DFT results

ωB97M-V//r²SCAN+rVV10 predicts that the ligand transfer F* + HCl → Cl* + HF, which hands Cl to a top Ga atom (originally bonded to 5 F) on 5-fold site on the GaF3(01-12) surface (2.01 nm² surface cell) (remark: not checked against measurements) has an energy of the lowest-energy bound state located relative to the separated reactants of -1.58 eV.
rev-vdW-DF2//r²SCAN+rVV10 predicts that the ligand transfer F* + Sn(acac)2 → acac* + SnF(acac), which hands acac to the added Hf atom (originally bonded to 6 F) on HfF4 (100) with one HfF4 unit added (1.52 nm² surface cell) (remark: not checked against measurements) has an energy of the lowest-energy bound state located relative to the separated reactants of -2.61 eV and a reaction energy from the strongest-bound state located to the separated products of 1.65 eV.